DFT-r2SCAN predicts that N replacing O, plus added H, near the interface of an amorphous Al2O3 layer on amorphous InGaZnO4 (6.6 Å deep in a-InGaZnO4, measured from interface 2) (remark: one site in one model; a metastable level in HSE06; the glass itself may hold the carrier; the passivant doesn't stay bonded at the defect; includes a wider rearrangement of the stack; an unsure charge correction; the same calculation in HSE06 missed its lab check) has a transition level above valence band of amorphous InGaZnO4 (+5/+4) of 0.51 eV.

DFT-r2SCAN gives oxygen vacancy with incorporated nitrogen near the interface of amorphous SiO2 on amorphous InGaZnO4, model 2 (0.5 Å deep in a-SiO2, measured from interface 2) (remark: one site in one model; one charge is only metastable; includes a wider rearrangement of the stack; an unsure charge correction; the same calculation in HSE06 missed its lab check) a transition level above valence band of amorphous InGaZnO4 (+4/+3) of -0.18 eV.

TASK gives tungsten substituting for gallium near the interface of amorphous HfO2 on amorphous InGaZnO4 (1.4 Å deep in a-InGaZnO4, measured from interface 1) (remark: one site in one model; one charge is only metastable; the glass itself may hold the carrier) a transition level above valence band of amorphous InGaZnO4 (+1/0) of 2.95 eV.